Simulation summary

r2SCAN run on SrAu2In5 (C2/m) finished: lowest optical phonon at the zone centre (negative if imaginary) = 28.58 cm⁻¹
PBEsol run on monoclinic BaSrCaB2O6 (Cm) finished: static dielectric constant = 13
vdW-DF-cx run on 1T-niobium ditelluride, under uniaxial strain of -1.5% in the [1-100] direction finished: density of states within about 0.2 eV of the Fermi level = 0.683 states/eV per atom, mean Fermi velocity = 4.420 10⁵ m/s, energy relative to the unstrained cell = 1.736 meV/atom, uniaxial stress, positive in tension = -1.468 GPa
HSE06 run on rhombohedral GdZnAsO (R-3m) finished: calculated band gap = 1.4 eV